formula, case, method, remark, result
otherwise hydrogen-covered germanium (110) surface, "reaction GeH3* + H* → GeH2* + H2(g) (elimination from an adsorbed fragment; the group's H leaves with the other site's H) at two bonded surface atoms (Ge-GeH3 and Ge-H), 1.36 nm² simulation cell", RPBE//r2SCAN+rVV10, not checked against measurements; other bonds change too, "Eb,rev referenced to the adsorbed products 0.60 eV"
amorphous Al₂O₃ (7.2 OH/nm²), "etch step *Al + *OH + HI(g) → *Al-I + H2O(g) (HI turning OH into H2O), in-plane supercell area: 1.11 nm2", r2SCAN+rVV10, "not checked against measurements; a higher saddle may lie on the way; a lower path may exist; one patch of a glass that a learned potential made; other bonds change too; the saddle covers only a later part of the step; the saddle covers only part of the step; the surface is metastable, as it has a lower form", reverse barrier height referenced to the adsorbed products 0.03 eV